DFT results

With r2SCAN, we obtain for an Al5Co2Ta(100) slab (I4/mmm, No. 139) (7.8 Å slab) a density of states within about 0.2 eV of the Fermi level of 0.738 states/eV per atom.
Calculations on a MoW2Nb2Ta(010) slab (Amm2, No. 38) (9.0 Å slab) with r2SCAN yield a density of states within about 0.2 eV of the Fermi level of 0.821 states/eV per atom.
With AM05, we obtain for NiTiGe2 (P4/nmm, No. 129) a density of states within about 0.2 eV of the Fermi level of 0.766 states/eV per atom.
Calculations on an IrV9(110) slab (C2/m, No. 12) (7.9 Å slab) with HSE06 yield a density of states within about 0.2 eV of the Fermi level of 0.723 states/eV per atom.